PBEsol+D3 gives the V_Sn^{0} defect in SnSi5C6 (No. 156) (calculated in a cell of 48 atoms) (remark: doubtful: the moment doesn't fit the electron count, so bands are partly filled on this k-mesh) a net magnetic moment of the simulation cell (spin only) of 1.079 μ_B and a largest local magnetic moment (spin contribution) of 0.220 μ_B.
HSE06@PBE gives low quartz (silicon(IV) oxide) a calculated energy gap of 7.79 eV. Measurements on it find a band gap of 9.0 eV (quartz, approximate).